Calculated properties

Formula & Symmetry & System & Functional & Remark & Formation energy [eV/atom] \\
\hline
AgHgSCl & Pmma & - & MS2 & doubtful: it includes the strain energy of another functional's geometry & -0.32 \\
NaCuP$_6$O$_{16}$ & C2/m & - & HSE06 & - & -2.06 \\
RuOs$_3$P$_2$O$_{10}$ & C2/m & - & HSE06 & doubtful: it includes the strain energy of another functional's geometry & -1.18 \\
Nb$_9$Te$_4$Se$_2$ & C2/m & - & r²SCAN+D3(BJ) & - & -0.51 \\
ScBiSb$_2$Se$_6$ & Cm & 2D sheet, 1 layer thick & LDA & doubtful: it includes the strain energy of another functional's geometry & -0.58 \\
Y4ZnAl3 & P4/mmm & - & r²SCAN & - & -0.45 \\
ordered Cd$_{0.8}$Zn$_{0.2}$Se & I-4 & - & PET-OMat-S (machine-learned potential) & - & -0.64 \\
Te$_2$O$_3$ClF & P1 & - & MS0 & doubtful: it includes the strain energy of another functional's geometry & -1.21 \\
Mg$_2$YNi & Cmcm & - & PBEsol & - & -0.22 \\
SrInGaO$_4$ & Imma & - & r²SCAN+D3(BJ)-ATM & - & -2.23 \\
TaNbAsP & Cm & - & PET-MAD-S 1.6 (machine-learned potential) & - & -0.88 \\
V$_5$W$_4$Cr & P4/mmm & - & PET-OMat-S (machine-learned potential) & - & -0.06 \\